DFT results

[DFT-PBEsol] CaYSc2Se4 (#10), Zr on the Ca site, on 1 of 4 sublattice sites: substitution energy = 1.81 eV
[DFT (LDA)] ScMnGe (P4/nmm), (001) surface, 13.4 Å film: net magnetization = 0.72 Bohr magnetons per atom
[hybrid DFT (HSE06)] BaZnO2(100) surface (#62), 14.9 Å thin film: conduction band minimum below the vacuum level = 1.46 eV
[SCAN+rVV10] gamma-MoC (P-6m2), Co substituting for Mo, 1 in 18: density of electronic states g(E) within roughly 0.4 eV on either side of the Fermi level = 0.264 states/eV per atom
[r²SCAN+rVV10] Rh3Sn(100) surface (#139), 4.0 Å thin film: work function Φ = 4.76 eV
[DD-r²SCANH] Li2ZnGeS4 (#7): computed largest gap near E_F = 4.624 eV, computed ε(lowest unoccupied) − ε(highest occupied) = 4.624 eV [measured: band gap 3.49 eV (β, monoclinic)]
[r²SCAN+SOC] HfIrSn(110) surface (#216), 11.1 Å thin film: work function Φ = 4.17 eV
[rVV10] USeO5 (#11), atomically thin sheet, 2 layers thick: conduction band minimum below the vacuum level = 5.21 eV
[EAM (force field)] CuAu3Ag6 (#5): volume per atom = 16.4 Å^3/atom
[DFT-PBEsol] Ru2NiCu5 (P3m1), (11-20) surface, 3.9 Å film: mean NN distance = 2.394 angstrom, separation of the film's two opposite outermost atomic planes = 2.415 angstrom, smallest interatomic separation = 2.255 angstrom
[DFT (LDA)] Cu2HgSiS4 (Pmn21), Te substituting for S (site 3 of 3), 1 in 16 (remark: doubtful: it includes the strain energy of another functional's geometry): substitution energy = 1.31 eV
[PET-OMat-S (machine-learned potential)] LaRuNiAs2(100) surface (#129), 4.2 Å thin film: E_surf = 1.05 J/m^2
[hybrid DFT (HSE06)] SrAl2Te4(100) surface (#97), 16.4 Å thin film: E_vac − E_VBM = 6.08 eV
[DFT (r2SCAN)] ZrTi3Fe4 (#123), neutral Zr antisite on the Ti site (site 2 of 3), 32 atoms per supercell (remark: doubtful): density of electronic states g(E) within roughly 0.4 eV on either side of the Fermi level = 0.415 states/eV per atom
[DFT (r2SCAN)] Hf2O (#58): volume per atom = 15.2 Å^3/atom
[DFT (r2SCAN)] LaSbO4(001) surface (#88), 11.6 Å thin film: E_vac − E_VBM = 7.40 eV
[rVV10] Nb2SSe3 (#187), Sb on the Nb site (site 1 of 3), on 1 of 12 sublattice sites: density of electronic states g(E) within roughly 0.4 eV on either side of the Fermi level = 0.694 states/eV per atom
[r²SCAN+SOC] SrRuRhP2(100) surface (#119), 3.9 Å thin film: work function Φ = 4.47 eV
[BEEF-vdW] Ir3Rh3Al8 (Pm): density of electronic states g(E) within roughly 0.4 eV on either side of the Fermi level = 0.420 states/eV per atom, ΔE_mix vs. R-3m Ir3Al4 and R-3m Rh3Al4 = 13.22 meV atom⁻¹
[hybrid DFT (HSE06)] Fe3CoPd4Mn4Ni4 (P2/m): density of electronic states g(E) within roughly 0.4 eV on either side of the Fermi level = 0.345 states/eV per atom, spin polarization ratio near the Fermi energy = -38.56 %, largest single-site spin moment (m_max) = 3.838 μB
[PET-OMat-S (machine-learned potential)] MgAgCuIn (#216): volume per atom = 17.7 Å^3/atom
[r²SCAN+rVV10] IrO2 (P42/mnm): density of electronic states g(E) within roughly 0.4 eV on either side of the Fermi level = 0.463 states/eV per atom
[hybrid DFT (HSE06)] BaMnWO6 (P312), neutral He interstitial, 27-atom cell, from the pure elements: E_f = 0.43 eV
[DFT-PBEsol] SnPbHgO2Cl2 (#8): electron band mass = 0.50 mₑ